1. CuAu₂InO₆ (#15): r2SCAN+U+rVV10 average net Bader charge per Cu atom 1.27 e, average net Bader charge per Au atom 1.22 e, average net Bader charge per In atom 1.97 e, average net Bader charge per O atom -0.95 e